DFT (PBEsol) predicts that LiFeO2 (space group I4_1/amd, #141) (up-down-up-down spin configuration) has a mean nearest-neighbour distance of 1.947 Å.